DFT results

[PBEsol on HSE06 geometries] polar orthorhombic hafnia (Pca2_1, orthorhombic), complex of Hf-site Ti and Hf-site Mg (TiHf–MgHf), charge -1, spin 1/2, about C1 symmetry, nucleus: Hf with 7 O at 2.03 to 2.27 Å, 2.24 Å from the atom with the most spin (remark: this charge is never the stable one; the electron may be partly the host's own; the isotropic part lacks core polarization): A_iso(¹⁷⁷Hf) = -13.3 MHz, axial part (A∥ − A_iso)/2 of the ¹⁷⁷Hf hyperfine tensor = -0.42 MHz